[r2SCAN] MgRuGa (Pmmm, #47): spectral width of the hyperbolic regime = 0.00 eV, average interband ε₂ between 800 and 2500 nm = 17